| Crystal | System | Method | Remark | C 1s core-level binding energy (CLBE, from the surface's pre-adsorption vacuum level, aligned to one measured peak) [eV] |
|---|---|---|---|---|
| hydroxylated α-Al₂O₃(0001) surface with 15.3 bridging OH groups per nm² | C atom (in a molecule with no bond to the surface; bonded to H, 2 C and Ru; one of 8 alike) of intact adsorbed Ru(EtCp)2, θ = 0.73 nm⁻² | PBEsol ΔSCF on r²SCAN+rVV10 geometries | its lab check passed, but had no case like this | 288.98 |